DFT results

Crystal & Symmetry & Case & Method & Remark & Result \\
\hline
WMoSn & #139 & -1% biaxial strain in the (001) plane & CHGNet 0.3.0 (machine-learned potential) & doubtful: it relaxed to a cell whose proportions differ from the given one's by over 8% & lowest zone-centre optic mode frequency (negative when imaginary) 36.69 cm-1 \\
Cs2SrPb2Se4 & #12 & -1% biaxial strain in the (001) plane & DFT-HSE06 & - & calculated smallest direct gap 1.715 eV; strain-induced change in total energy 0.937 meV/atom; avg. in-plane stress (+ = tension) -0.408 GPa \\
orthorhombic calcium metagermanate perovskite & - & -2.25% biaxial strain in the (100) plane & G0W0+BSE & - & 589 nm refractive index with excitonic contributions included 1.933 \\
Mg2VO3 & #12 & - & HSE12 & - & maximum local spin moment 2.373 μB \\
HgRhF6 & #148 & - & mBEEF & - & density of states within about 0.2 eV of the Fermi energy 0.751 states/eV per atom; spin polarisation in the vicinity of the Fermi level -99.69 %; maximum local spin moment 0.645 μB \\
In6GaAlSb8 & #160 & - & PET-OMAD-S (machine-learned potential) & - & ΔHf -0.07 eV atom⁻¹ \\
Mg6La4LiAg & Fmm2 & - & HSEsol & - & density of states within about 0.4 eV of the Fermi energy 0.612 states/eV per atom \\
Ca4ClF3At4 & I-42m & - & r2SCAN+D3(BJ)-ATM & - & volume per atom 27.4 Å3/atom \\
PbCdSn2Se4 & #10 & +1.5% uniaxial strain along [100] & DFT-r2SCAN & - & maximum first-shell Sn–neighbour separation r_max 3.065 Å \\
NiAs-type chromium(II) selenide & #194 & - & BEEF-vdW & not the ground state & lowest zone-centre optic mode frequency (negative when imaginary) 118.4 cm-1 \\
A15 Cr3Pt & - & at 1.5 GPa & DFT-r2SCAN & - & lowest zone-centre optic mode frequency (negative when imaginary) 82.49 cm-1 \\
RbAuH2 & R-3m & - & DFT-PBEsol & - & lowest zone-centre optic mode frequency (negative when imaginary) 55.32 cm-1; mean high-frequency relative permittivity 2.977; direction-averaged n(0) 1.725; linear birefringence (e-ray index minus o-ray index) 0.087 \\
IrCu & #141 & - & LAK & - & density of states within about 0.2 eV of the Fermi energy 0.894 states/eV per atom; average band velocity magnitude at EF 2.972 10⁵ m/s \\
NaTaF6 & Fm-3m & - & DFT-PBEsol & - & isotropic shear modulus μ (Hill approximation) 10.00 GPa; Hill-averaged Young's modulus 26.36 GPa; elastic stiffness constant C11 60.55 GPa; elastic stiffness constant C12 5.96 GPa; elastic stiffness constant C44 4.31 GPa \\
Sn3Ge3S2Se2Te2 & #8 & - & DFT-PBEsol & doubtful: the cell and its end members may not have kept one structure & mixing energy relative to Ge3SSeTe and Sn3SSeTe in the Cm structure 19.29 meV/atom \\
Ta4CoSi & #97 & -0.8% uniaxial strain along [110] & DFT-HSE06 & without LO-TO splitting & highest Γ-point phonon frequency 443 cm-1 \\